Calculated properties

We ran GGA-PBEsol on YScAsTe [R3m] and found that its bulk modulus B is 77 GPa.

When the neutral I vacancy in GaSI [Pmn21] (36-atom cell, from the pure elements) is calculated with r2SCAN+D4, the formation energy E_f is 2.2 eV.

We ran MS-B86bl on a P-for-As substitution (site 1 of 3) in In2Ga4As5Sb [C2] (1 in 10) (remark: doubtful: it includes the strain energy of another functional's geometry) and found that its substitutional energy is 0.1 eV.

We ran BLYP on the neutral Ag vacancy (site 1 of 5) in MgAg12Sn3 [P4/mmm] (32-atom cell, from the pure elements) (remark: doubtful: it includes the strain energy of another functional's geometry) and found that its formation energy E_f is 0.5 eV.

We ran GGA-PBEsol on the (110) face of AgCu9 [P4/mmm] (3.7 Å film) (remark: doubtful) and found that its DOS within ~0.2 eV of EF is 0.244 states/eV per atom.

When the (11-20) face of KHS [R3m] (9.8 Å film) is calculated with HSE06, the surface energy σ is 0.2 J m-2.

We ran HSE06 on an In-for-Au substitution in PtAu2Zn [P4/mmm] (1 in 16) and found that its DOS within ~0.4 eV of EF is 0.170 states/eV per atom.

We ran PET-OMat-S (machine-learned potential) on the (100) face of CaAuGa [Imm2] (6.7 Å film) and found that its surface energy σ is 0.8 J m-2.